Ru2Si (#62), antisite–interstitial pair (Ru_Si + Si_i), lowest such form found by r²SCAN + dilute-defect thermodynamics (remark: not checked against measurements) => apparent activation energy of defect formation at 300 °C in the perfectly stoichiometric compound 3.54 eV, effective defect formation energy E_f,eff from the local Arrhenius slope of concentration at 300 °C, off-stoichiometric with 0.2 at.% excess Ru 3.19 eV, effective defect formation energy E_f,eff from the local Arrhenius slope of concentration at 300 °C, off-stoichiometric with 0.2 at.% excess Si 3.90 eV
lone P ad-atom on Cu(100) by r²SCAN+rVV10 => shortest distance to an Cu atom at the transition state of the lowest-barrier hop 2.13 angstrom, height h at the TS of the most favorable hop, above the top atom of the clean surface 1.59 angstrom, net atomic charge from Bader analysis at the saddle of the easiest hop -0.31 e, adatom local spin magnetic moment, magnitude, by Hirshfeld analysis at the saddle of the minimum-barrier hop 0.00 μB
(000-1)-oriented 4H-SiC with an otherwise H-saturated surface, reaction H(g) + F* → HF(g) (abstraction by a radical) at a surface C atom, a neighbouring C bears H, 0.98 nm² cell by HSE06-D3(BJ)//r²SCAN+rVV10 with a ωB97M-V cluster correction (remark: not checked against measurements) => ΔE_ads of the pre-reaction complex (negative when bound) -0.01 eV, E(separated products) − E(separated reactants) -1.57 eV, E(adsorbed products before desorption) − E(separated reactants) -1.93 eV, ΔE for desorption of the volatile product 0.37 eV
single Cl-for-Ru substitution in the uppermost atomic plane of Ru(10-10), Cl relaxes off the site by rev-vdW-DF2 (remark: this method missed its lab check on pure metals; metastable, as the impurity lies lower away from the site) => substitution energy of Cl for Ru (Cl referenced to gas-phase HCl minus ½ H2, Ru to solid Ru) -0.56 eV, segregation energy relative to the equivalent site 4.6 Å below the surface (negative if this site is favored) -4.91 eV
amorphous InGaZnO4 (a-InGaZnO4), Zn atom (bonded to 4 O; 3.99 Å from the defect) at an O vacancy holding one H (charge +1; as H on metal; the missing O was bonded to 3 In and 1 Zn; nearest metals Zn at 2.1 Å, In at 2.1 Å, In at 2.6 Å, In at 2.8 Å and Ga at 3.0 Å) by DFT (r2SCAN) (remark: such values missed their lab check; a learned potential made the glass; the structure isn't a minimum in HSE06; the sign means little, as η is near 1) => ⁶⁷Zn quadrupolar coupling constant C_Q -25.6 MHz, electric field gradient asymmetry parameter 0.99
isolated neutral He–Zn atom pair, lowest electronic state found, relative to the separate atoms by scalar-relativistic LDA (remark: not checked against measurements) => pair interaction energy at an interatomic distance of 0.05 Å 11768.8 eV, pair interaction energy at an interatomic distance of 0.07 Å 7389.4 eV, pair interaction energy at an interatomic distance of 0.1 Å 4339.9 eV, pair interaction energy at an interatomic distance of 0.125 Å 3038.5 eV, pair interaction energy at an interatomic distance of 0.15 Å 2226.0 eV, pair interaction energy at an interatomic distance of 0.2 Å 1287.0 eV
B1-phase AlN with Zn occupying 6.25% and W occupying 2.08% of cation sites, stress-free, one quasi-random Al44Zn3WN48 cell by DFT (r2SCAN) (remark: not checked against measurements) => a 4.068 angstrom
orthorhombic (oIII, Pca2_1) Hf0.5Zr0.5O2 with 1.56% of its oxygen sites left vacant without charge compensation, (111) film at +2% biaxial strain, one quasi-random Hf16Zr16O63 cell by DFT (r2SCAN) (remark: not checked against measurements) => a 5.314 angstrom, b-axis length 5.094 angstrom, cell parameter c 5.104 angstrom
4-layer stack of BN in Ab Bc Ca Ab stacking, sites lettered from the bottom, anions in capitals, in an applied vertical field D/ε0, positive upward, atoms held fixed by HSE06 on r²SCAN+rVV10 geometries (remark: not checked against measurements) => frozen-ion polarizability normal to the layers per area divided by the vacuum permittivity ε_0 (slope of potential jump vs. field) 8.05 angstrom
wurtzite GaN, complex formed by an interstitial H atom and Ca replacing Ga, net spin 1 μB at charge +1 and 0 μB at charge 0 by hybrid DFT (HSE06) (remark: such energies were too low in their lab check) => vertical emission energy for radiative electron capture at charge state +1 2.54 eV, vertical optical ionization energy, hole to the valence band, initial charge state +1 0.68 eV
Nb2B3 (Cmcm), (100) top surface, current in that plane and perpendicular to [001], single crystal with fully diffuse surfaces by r²SCAN + a Boltzmann size-effect model (remark: not checked against measurements; its bulk resistivity comes from a calculation that missed its lab check) => thin-film resistivity at 295 K and 5 nm thickness 31.7 uOhm cm, thin-film resistivity at 295 K and 10 nm thickness 24.3 uOhm cm, thin-film resistivity at 295 K and 20 nm thickness 20.3 uOhm cm
amorphous HfO2 with 6.7 F per nm², reaction Hf* + 4 F* + Hhfac(g) → Hf vacancy + HfF3(hfac)(g) + HF(g) at a top Hf atom (originally bonded to 5 F and 1 O), 1.19 nm² cell by ωB97M-V//r²SCAN+rVV10 (remark: r2SCAN+rVV10 missed its lab check on which materials etch; one patch of a glass that a learned potential made; the surface is metastable, as it has a lower form) => ΔE_rxn per atom removed (overall reaction) 4.31 eV
GaN with 4.17% cation-site Sb doping in the layered-hexagonal (h-BN-type) phase, layers held planar, stress-free, one quasi-random Ga46Sb2N48 cell by r²SCAN+rVV10 => volume per cation 23.08 Å³, axial ratio c/a 1.482
face-centered cubic Ir, complex formed by a monovacancy and a substitutional Pt atom, in the lowest form on its migration path by DFT-PBEsol (remark: this method missed its lab check) => trace of the relaxation volume tensor -4.3 Å³
cubic zinc-blende Al0.83Sc0.17N with 2.08% of the cations substituted by Y, stress-free, one quasi-random Al39Sc8YN48 cell by DFT-PBEsol (remark: not checked against measurements) => ΔE relative to wurtzite 71.7 meV per formula unit
cubic SrTiO3 (Pm-3m), Y on Ti's site by r²SCAN with HSE06 band edges + a polaron self-interaction correction (remark: such peaks were too low in GaN; this method missed its lab check on levels) => PL peak position for radiative electron capture by the 0 charge state 1.76 eV
an extra O atom in amorphous Ti35Al15N50, in one cell, at the most stable site, with nearby atoms Al 1.80, Al 1.89, Al 1.92, Ti 2.23 Å away, without zero-point energy by RPBE on rescaled r²SCAN geometries (remark: not checked against measurements; a learned potential made the glass) => solution energy E_s per dissolved atom at the energetically preferred site, from O2 gas (spin S = 1) -4.52 eV
the reaction CCO* → CO* + C* on Mo(110) by r²SCAN+rVV10//rev-vdW-DF2 (remark: the same calculation in rev-vdW-DF2 missed its lab check) => intrinsic activation energy of the surface step, from the adsorbed reactant 0.89 eV
OH-terminated amorphous Ta2O5 (4.7 OH nm⁻²), MoO2Cl2 adsorbed on a full inhibitor layer of butanethiol (bound by BuSH + OH* → C4H9S* + H2O; 3.1 per nm²), 1.27 nm² cell, gas at 10 Pa by transition-state theory on HSE06-D3(BJ)//r²SCAN+rVV10 (remark: not checked against measurements; one patch of a glass that a learned potential made; the slab has a lower form; with estimated vibrations) => log₁₀ of the equilibrium fractional surface coverage of the undissociated molecule at 400 °C, reactions excluded -6.3
the gas-phase reaction W(NEtMe)6 + NH3 → W(NH2)(NEtMe)5 + HNEtMe by transition-state theory on ωB97M(2)//PBE0-D3(BJ) (remark: not checked against measurements; the barrier from the reactants' complex may be much higher) => lg(k′/s⁻¹) at 200 °C and 100 Pa coreactant partial pressure, pseudo-first-order -28.4, lg(k′/s⁻¹) at 300 °C and 100 Pa coreactant partial pressure, pseudo-first-order -23.3, lg(k′/s⁻¹) at 400 °C and 100 Pa coreactant partial pressure, pseudo-first-order -19.6
gaseous Ta(O)H2⁻, singlet, anion of: dihydridooxotantalum by r²SCAN-D4//ωB97X-D3(BJ) (remark: a ground state's spin is unsure) => singlet–triplet electronic energy gap (E_T − E_S) 0.03 eV
tetragonal PbTiO3(001) thin film (space group P4mm) with platinum (001) top and bottom electrodes shorted together, 17 cation planes thick, ending in PbO, fcc Pt strained to fit the film, abrupt single-domain model, with Ca in place of all the outermost cations at its top interface, polarized away from the top interface by RPBE on r²SCAN+rVV10 geometries (remark: not checked against measurements) => change in conduction band offset at the top electrode relative to the stoichiometric interface 0.18 eV
α-cristobalite SiO2(101) with 4.9 single silanols per nm², C atom (in C6H20HfN3O3Zr; bonded to 3 H and N; one of 6 alike) of the adsorbed product of the step Zr-O-H* + Hf(NMe2)4 → Zr-O-Hf(NMe2)3* + HNMe2 (earlier: ZrCl4 binds at O-H and loses Cl as HCl, then H2O replaces the grafted group's Cl with OH, releasing HCl (three times)), coverage 0.61 per nm² by PBEsol ΔSCF on r²SCAN+rVV10 geometries (remark: its lab check passed, but had no case like this; the product may have lower forms) => binding energy E_b of the carbon 1s level with respect to the vacuum level of the surface without adsorbates (calibrated to one measured line) 290.70 eV
HF-induced Si–O bond rupture in the HSQ model compound SiH2(OH)–OSiH3 in aqueous media, 3 further explicit waters, etchant at 1 mol/L, associative path by ωB97M-V/C-PCM//B3LYP-D4 (remark: this method missed its lab check; in ωB97M-V/SMD it lies below a neighboring minimum, so is no barrier from that side) => ΔG(separated reactants → TS2) at 25 °C (H transfer) 38.2 kJ/mol, ΔG(TS3, Si–O cleavage) vs. separated reactants at 25 °C 29.2 kJ/mol